| compound | case | functional | remark | result |
|---|---|---|---|---|
| Pt_i (intralayer) in free-standing monolayer 2H-WSe2 | - | rev-vdW-DF2 | the same atoms are lower as another defect; such values missed their lab check | transition level above valence band (+1/0) -0.05 eV; transition level below conduction band (+1/0) 1.65 eV; transition level relative to the vacuum level (+1/0) -5.36 eV; transition level above valence band (0/-1) 1.50 eV; transition level below conduction band (0/-1) 0.10 eV; transition level relative to the vacuum level (0/-1) -3.81 eV |
| baddeleyite-type HfO2 | Ru replacing Hf, net magnetization 2 μB (q = 0), 1 μB (q = -1) | HSE06 hybrid DFT | - | transition level above valence band (0/-1) 2.76 eV; transition level below conduction band (0/-1) 2.96 eV |